Calculated properties

Within DFT-PBEsol, orthorhombic ordered Cd₀.₂₅Hg₀.₇₅Te in Pmn2₁ (-2.25% biaxial strain in the (001) plane) (remark: doubtful: the gap is so narrow that the bands may be crossed or inverted) is found to have a calculated smallest direct gap of 0.019 eV.